B-for-Si substitution at plane 1, site 1 (4-fold coordinated by Si) in wide sample 4 of the a-Ti0.50Si0.50-on-Si contact
functional: HSE06 + SOC
energy change on segregation from the bulk: -1.04 eV
electron Schottky barrier shift Δφ_Bn: 0.046 eV

tin replacing silicon at site 4 (surrounded by 1 Ti and 4 Si) in atomic plane 2 of sample 15 of an amorphous Ti0.50Si0.50 contact on silicon
functional: HSE06 + SOC
energy change on segregation from the bulk: -0.17 eV
electron Schottky barrier shift Δφ_Bn: -0.06 eV

P_Si at the a-Ni0.50(Si,Ge)0.50/Si0.5Ge0.5 interface (sample 3, plane 4, site 1, coordinated by 4 Si)
functional: r2SCAN (VASP, unrelaxed, k points: 4)
energy change on segregation from the bulk: -0.52 eV
electron Schottky barrier shift Δφ_Bn: -0.561 eV

C-on-Si defect in atomic layer 3 (site 3, next to 4 Si atoms) of the Si/amorphous Ti0.50Si0.50 junction, sample 7
functional: HSE06 + SOC
energy change on segregation from the bulk: -0.1 eV
electron Schottky barrier shift Δφ_Bn: 0.092 eV